DFT results

PBE0-D3(BJ)//ωB97X-D3(BJ) run on the gas-phase dissociative electron attachment e⁻ + HfCl(NMe2)2 → Hf(NMe2)2⁻ + Cl (remark: not checked against measurements) finished: minimum energy thermochemically required for the reaction at 0 K = 5.22 eV
r2SCAN+rVV10 run on Si(111), with one H on each top Si atom, etch step H2O2(g) → H2O (near the surface, with no covalent bond to it) + O (on its neighbour Si and the site's own Si), with the surface's Si-Si (the named bond) parted (the first reaction of H2O2 near the Si-Si back bond of (*Si)2SiF2; once the site has reacted with 1 HF), 1.15 nm² cell finished: zero-point energy correction to the activation barrier, relative to the adsorbed state = -0.04 eV, zero-point energy correction to the transition-state energy, relative to the separated reactants = 0.01 eV, zero-point vibrational energy correction to the adsorption energy before reaction = 0.04 eV, zero-point energy correction to the reaction energy, from separated reactants to product = 0.03 eV
scalar-relativistic r2SCAN run on pair of neutral Na and As atoms in vacuum, lowest of the calculated electronic states finished: HOMO level at 1.8 Å separation = -3.86 eV, HOMO level at 2 Å separation = -3.60 eV, HOMO level at 2.2 Å separation = -3.86 eV, HOMO level at 2.4 Å separation = -3.87 eV
ωB97M-V//PBE0-D3(BJ) run on gas-phase reaction Ga(NEtMe)3 + H2S → Ga(NEtMe)2(SH) + HNEtMe (remark: not checked against measurements; the reactants first form a complex; the barrier from the reactants' complex may be much higher) finished: single-step enthalpy barrier at 298 K from separated reactants = -5.0 kJ/mol, apparent Gibbs free energy barrier of the single step at 298 K and 1 bar, relative to infinitely separated reactants = 45 kJ/mol, apparent Gibbs free energy barrier of the single step at 500 K and 1 bar, relative to infinitely separated reactants = 80 kJ/mol, apparent Gibbs free energy barrier of the single step at 700 K and 1 bar, relative to infinitely separated reactants = 115 kJ/mol